Computed values

| compound | space group | case | theory | remark | result |
|---|---|---|---|---|---|
| LaCoGe | P4/nmm | (001) surface | PET-MAD | - | ETS for NH3 dissociation (relaxed and evaluated with an ML potential) 0.41 eV; adsorption energy of intact NH3 from a machine-learned potential, with geometries optimized by the same potential -0.54 eV; co-adsorption energy of neighbouring NH3 fragments from a machine-learning interatomic potential at its own optimised geometries -0.48 eV |
| Sr2Pd2Al intermetallic | Immm | (001) surface | GGA-PBE | - | surface energy 0.6 J m-2 |
| Pt3Zn intermetallic | P2/m | - | r²SCAN | - | ΔEf -0.3 eV/atom |
| vanadium aluminum boride (VAlB4) | P6/mmm | - | r²SCAN | - | average volume per atom 8 Å^3/atom |
| SrMgNi3Zn intermetallic | P-6m2 | - | r²SCAN | - | net spin moment 0.0 μB/atom |
| CuCrO4 | I-4 | - | r²SCAN+U | the magnetic order is undecided | net spin moment 0.2 μB/atom |
| MoNbAs2S4 | R3m | - | r²SCAN | the magnetic order is undecided | net spin moment 0.0 μB/atom |
| BaMgF4 (barium magnesium fluoride) | Cmc2_1 | - | r²SCAN, for its lowest face | - | surface energy 0.37 J m-2; ionisation potential (IP) of the facet 8.51 eV |